Calculated properties

Compound	Space group	System	Theory	Formation enthalpy [eV atom⁻¹]
Mn$_2$SbAs	P$\bar{6}$m2, no. 187	superlattice period 3 + 3	PBEsol	-0.08